mBEEF gives Ir2Si (Fm-3m) a density of states within about 0.2 eV of the Fermi energy of 0.828 states/eV per atom and a mean magnitude of the group velocity on the Fermi surface of 6.521 10⁵ m/s.
r2SCAN meta-GGA gives the (100) surface plane of Sc3CAs (Cmcm) (5.3 Å thick film) a density of states within about 0.2 eV of the Fermi energy of 0.650 states/eV per atom.
DFT (PBEsol) predicts that the (10-10) surface plane of hexagonal Laves phase Ir2Mg (4.5 Å thick film) has a density of states within about 0.2 eV of the Fermi energy of 0.751 states/eV per atom.
vdW-DF2 predicts that the (010) surface plane of Co5Cr (Cm) (3.7 Å thick film) (remark: doubtful) has a density of states within about 0.2 eV of the Fermi energy of 1.404 states/eV per atom, a spin polarization around the Fermi energy of -52.08 % and a maximum local spin moment of 1.634 μ_B.
r2SCAN+SOC predicts that Au3Cu (P63/mmc) has a density of states within about 0.2 eV of the Fermi energy of 0.298 states/eV per atom.
r2SCAN+SOC predicts that AuMoZr2 (P4/mmm) has a density of states within about 0.2 eV of the Fermi energy of 0.751 states/eV per atom and a mean magnitude of the group velocity on the Fermi surface of 3.890 10⁵ m/s.
MS1 predicts that the (110) surface of BaSrPdAg (F-43m) (8.1 Å film) has a density of states within about 0.2 eV of the Fermi energy of 0.639 states/eV per atom.
DFT (PBEsol) predicts that the (001) surface plane of In2AuYb (Cmcm) (15.0 Å thick film) (remark: doubtful) has a density of states within about 0.2 eV of the Fermi energy of 1.619 states/eV per atom.
BEEF-vdW gives a (110) film of MgAgBi (about 12 Å thick, with Cu for the outermost Ag) a density of states within about 0.2 eV of the Fermi energy of 0.168 states/eV per atom.
r2SCAN+rVV10 predicts that the (001) surface plane of Ni2Pt6Nb (C2/m) (11.5 Å thick film) has a density of states within about 0.2 eV of the Fermi energy of 1.066 states/eV per atom.
DFT-LDA predicts that the (110) surface plane of Al4RhRu3 (P4/mmm) (10.5 Å thick film) has a density of states within about 0.2 eV of the Fermi energy of 0.800 states/eV per atom.
LDA (VWN) predicts that the (110) surface plane of GdMg3 (Fm-3m) (5.1 Å thick film) (remark: not the ground state) has a density of states within about 0.2 eV of the Fermi energy of 1.302 states/eV per atom, a spin polarization around the Fermi energy of -30.69 % and a maximum local spin moment of 6.992 μ_B.
PBEsol+D3 predicts that CuAl5 (P4/mmm) has a density of states within about 0.2 eV of the Fermi energy of 0.369 states/eV per atom.
HSE06 hybrid DFT predicts that the (001) surface plane of Cu2Au (I41/amd) (11.5 Å thick film) has a density of states within about 0.2 eV of the Fermi energy of 0.214 states/eV per atom.
DFT (PBEsol) predicts that the (110) surface plane of InPdCa2 (P4/mmm) (9.9 Å thick film) has a density of states within about 0.2 eV of the Fermi energy of 0.496 states/eV per atom.
BEEF-vdW predicts that the (010) surface plane of La5BaSb6 (C2/m) (20.8 Å thick film) (remark: doubtful: the cells may differ in a second way, such as a distortion that only some of them made, so their differences needn't come from the stated change) has a density of states within about 0.2 eV of the Fermi energy of 0.297 states/eV per atom.